First-principles data

[r2SCAN+D3(BJ)-ATM] trigonal ordered Al0.5Ga0.5I3O9 [P3]: theoretical band gap = 4.0 eV
[LDA] InGaAsBi [Pmm2], Sn substituting for In, 12.5% Sn: density of states within about 0.4 eV of the Fermi level = 0.157 states/eV per atom
[PBE] tetragonal Ru3NbTa2 (110) [P4/mmm], 8.7 Å thick layer: density of states within about 0.2 eV of the Fermi level = 0.627 states/eV per atom
[RPBE] cotunnite-type SrH2 [Pnma]: theoretical smallest direct gap = 3.995 eV
[PW91] hexagonal diamond Si [P63/mmc], (11-20) surface, 5.7 Å film, hydrogen-capped: ionization potential = 5.3 eV
[PBE] monoclinic ReNbSi4 (100) [C2/m], 11.9 Å thick layer: work function = 5.1 eV
[PBEsol] L12 Ni3Cu (111), 4.0 Å thick layer (remark: doubtful): net magnetic moment = 0.4 μB per atom
[optB88-vdW] tetragonal AlIn2As3 [I-4m2]: theoretical band gap = 0.4 eV